DFT results

## Si(100)-(2×1):H with one H bonded to each Si of every dimer, band of the rock of CH3 bonded to Si (mixed with the antisymmetric Si-C stretch of CH3 bonded to Si; the 2nd highest in wavenumber of 3 such; 2 modes per cell) at the reacting site after the step Si-H* + SiMe3(NMe2) → Si-SiMe3* + HNMe2, slab model with a cell area of 1.2 nm²
DFT-PBEsol results
remark: not checked against measurements; the product may have lower forms
infrared intensity (per cell, field normal to the surface): 2.1 km/mol

## a single Co adatom on Mo(110) with Co in a quarter of its top layer
DFT-PBEsol results
remark: the same calculation in r2SCAN+rVV10 missed its lab check on metal adatoms; the added element's arrangement is assumed
adsorption energy from the free atom (negative if bound): -5.347 eV

## cyclo-[C(CHCH₃)CHCHCHCH] on Al-terminated RuAl(100)
detailed balance with unit sticking on RPBE//rev-vdW-DF2 results
remark: the same calculation in rev-vdW-DF2 missed its lab check on binding energies
log10 of the desorption rate constant in s⁻¹ (200 °C): 3.9
log10 of the desorption rate constant in s⁻¹ (300 °C): 6.5
log10 of the desorption rate constant in s⁻¹ (400 °C): 8.2

## gaseous TaOBr, name: bromooxotantalum
binary-encounter-Bethe (BEB) theory on Hartree-Fock orbitals with an ωB97M-V threshold results
remark: not checked against measurements; Hartree-Fock's electronic state may differ from DFT's; a ground state's spin is unsure
total electron-impact ionization cross section at 70 eV: 9.79 Å²
total electron-impact ionization cross section at 100 eV: 9.41 Å²
total electron-impact ionization cross section at 200 eV: 7.40 Å²
total electron-impact ionization cross section at 500 eV: 4.34 Å²
total electron-impact ionization cross section at 1000 eV: 2.63 Å²

## MoSi2 (space group I4/mmm), dissolved Zn, rich limits set by the pure elements or spontaneous vacancies, ignoring other compounds
DFT-r2SCAN results
remark: not checked against measurements; may not be converged with the cell's size; this route is in doubt
equilibrium activation energy of diffusion as an interstitial, from its most stable site (Mo-rich): 6.85 eV
equilibrium activation energy of diffusion as an interstitial, from its most stable site (Si-rich): 6.15 eV

## H₂ adsorbate on a distorted, bare cubic TaN(100) slab, non-dissociative adsorption, θ = 0.65 nm⁻²
r²SCAN+rVV10 results
remark: this method missed its lab check; the thin slab distorts; the surface is metastable, as it has a lower form
adsorption energy (negative if bound): -0.17 eV

## 4H-SiC (space group P63mc), Zn on C's site, 4H polytype, hexagonal (h) C site, neutral, 2 unpaired electrons
r²SCAN + T-matrix results
remark: not checked against measurements; leaves out scattering by the defect's spin or reorientation
resonant phonon-scattering frequency: 3.9 THz

## α-quartz SiO2(0001) with 9.7 geminal silanols per nm², etch step (*O)2Si(OH)2 + HCOOH(g) → (*O)Si(OCHO)(OH)2 + *OH (HCOOH breaking the Si-O back bond), 1.44 nm² cell
RPBE//r²SCAN+rVV10 results
remark: r2SCAN+rVV10 missed its lab check on barriers
activation barrier (from the adsorbed state): 2.66 eV
transition-state energy (relative to the separated reactants): 2.40 eV
reverse barrier: 0.48 eV